Computed values

Task: estimate the PBEsol+SOC result for rhombohedral iron(III) selenide (Fe2Se3) (R-3c).
Answer: electronic DOS in a window of about ±0.2 eV centered on the Fermi energy 0.713 states/eV per atom

Task: estimate the WC result for MoRu5 (P-62m).
Answer: electronic DOS in a window of about ±0.2 eV centered on the Fermi energy 0.809 states/eV per atom

Q: What does r2SCAN give for orthorhombic Si5C (Imm2) (at 3 GPa)?
A: The electronic DOS in a window of about ±0.2 eV centered on the Fermi energy is 0.050 states/eV per atom.

Task: estimate the HSE06 result for Ti2NbSn (Fm-3m).
Answer: electronic DOS in a window of about ±0.2 eV centered on the Fermi energy 0.631 states/eV per atom and ⟨vF⟩ 3.921 10⁵ m/s

Task: estimate the TM result for rhombohedral BaPdCuGa (R3m) ((0001) in-plane biaxial strain of +3%).
Answer: electronic DOS in a window of about ±0.2 eV centered on the Fermi energy 0.616 states/eV per atom, ⟨vF⟩ 4.916 10⁵ m/s, strain energy 18.88 meV atom⁻¹ and average in-plane normal stress (+ tensile, − compressive) 4.582 GPa

Q: What does PBEsol give for tetragonal Ni2CuAl (I4/mmm) (under biaxial strain of +1% in the (001) plane, other dimensions fixed)?
A: The electronic DOS in a window of about ±0.2 eV centered on the Fermi energy is 0.326 states/eV per atom and the ⟨vF⟩ is 6.736 10⁵ m/s.

Q: What does PBEsol+SOC give for SrNiCu2 (R3m)?
A: The electronic DOS in a window of about ±0.2 eV centered on the Fermi energy is 0.474 states/eV per atom and the ⟨vF⟩ is 5.231 10⁵ m/s.

Task: estimate the LDA result for tetragonal Ir2NiGa (P4/mmm).
Answer: electronic DOS in a window of about ±0.2 eV centered on the Fermi energy 0.787 states/eV per atom and ⟨vF⟩ 3.371 10⁵ m/s